DFT results

Crystal  Space group  System  Theory  Remark  Work function [eV]
Cu$_2$P  Fm$\bar{3}$m  (1 1 1)-oriented surface, film thickness 15.6 Å  r2SCAN meta-GGA  -  4.90
Ba$_3$Ag$_5$  Cmcm  (1 1 0)-oriented surface, film thickness 8.9 Å  GAM  -  2.64
TiPd  P4/mmm  (110) surface, 21.7 Å film  HSE06 hybrid DFT  -  4.01
Ba2SrMg  P4/mmm  (110) surface, 15.3 Å film  HSE06 hybrid DFT  doubtful: the differences between the cells may be largely numerical noise or rounding  2.52
Ag$_3$CuAl$_2$  -  (110) surface slab, ~9 Å thick, indexed on the ordered crystal's axes, outermost Ag replaced by Ir  HISS  -  4.71
RuNi3Cu2  P3m1  (11-20) surface, 7.6 Å film  r2SCAN meta-GGA  doubtful  4.23
Cs2TlMnCl6  Fm-3m  (110) surface, 11.2 Å film  r2SCAN meta-GGA  -  5.61
CrP2  C2/m  (100) surface, 17.6 Å film  r2SCAN meta-GGA  -  4.67
TaAsTe  Immm  (1 0 0)-oriented surface, film thickness 7.1 Å  DFT (PBEsol)  -  4.81
MoSeTe  P6$_3$mc  two-dimensional structure, 4 layers thick  rev-vdW-DF2  doubtful  5.68
güggenite (MgCu$_2$O$_3$)  -  (0 1 0)-oriented surface, film thickness 14.0 Å  DFT (PBEsol)  -  5.55
V$_4$Pt  R$\bar{3}$m  (10$\bar{1}$1)-oriented surface, film thickness 10.5 Å  r2SCAN meta-GGA  -  3.53